At the r2SCAN+rVV10 level, P42/nmc tetragonal ZrO2 containing 12.5% cerium on the metal sites (clamped to the polar phase's (001) plane at -2% biaxial strain, in its own lowest orientation, one quasi-random Zr28Ce4O64 cell) shows a crystal density of 6.282 g/cm^3 and an effective polar phonon frequency ω_eff of 224 1/cm.

According to r2SCAN+rVV10, wurtzite AlN co-doped with Mg (8.33% of cation sites) and Sn (8.33% of cation sites) (stress-free, one quasi-random Al40Mg4Sn4N48 cell) has a crystal density of 3.692 g/cm^3, an effective polar phonon frequency (⊥ c) of 639 1/cm and an effective polar phonon frequency along the c axis of 575 1/cm.

According to r2SCAN+rVV10, monoclinic (P21/c) ZrO2 with La on 12.5% of the cation sites and compensating vacancies on 3.12% of the O sites, with the dopants clustered on neighbouring sites (stress-free, Zr28La4O62 cell) (remark: a more distorted form of the stress-free monoclinic phase is lower) has a crystal density of 5.840 g/cm^3 and an effective polar phonon frequency ω_eff of 284 1/cm.

According to r2SCAN+rVV10, B-doped wurtzite AlN with B on 16.7% of cation sites ((0001) film at 0% biaxial strain, one quasi-random Al40B8N48 cell) has a crystal density of 3.329 g/cm^3, an effective polar phonon frequency (⊥ c) of 660 1/cm and an effective polar phonon frequency along the c axis of 616 1/cm.

At the r2SCAN+rVV10 level, Dy-doped wurtzite GaN with Dy on 16.7% of cation sites (stress-free, one quasi-random Ga40Dy8N48 cell) shows a crystal density of 6.717 g/cm^3, an effective polar phonon frequency (⊥ c) of 518 1/cm and an effective polar phonon frequency along the c axis of 467 1/cm.

According to r2SCAN+rVV10, wurtzite AlN co-doped with Zn (25% of cation sites) and Hf (25% of cation sites) (stress-free, one quasi-random Al24Zn12Hf12N48 cell) has a crystal density of 6.249 g/cm^3, an effective polar phonon frequency (⊥ c) of 555 1/cm and an effective polar phonon frequency along the c axis of 397 1/cm.

At the PBEsol level, ZrAl (amorphous) (melt-quenched) (remark: a learned potential made the glass) shows a volumetric mass density of 5.05 g/cm^3 and a volume change from the Cmcm crystal with as many atoms (uncertain by 0.5 points or more) of 1.2 %.

At the r2SCAN+rVV10 level, P42/nmc tetragonal ZrO2 containing 6.25% gadolinium and 6.25% niobium on the metal sites (stress-free, one quasi-random Zr28Gd2Nb2O64 cell) shows a crystal density of 6.245 g/cm^3 and an effective polar phonon frequency ω_eff of 220 1/cm.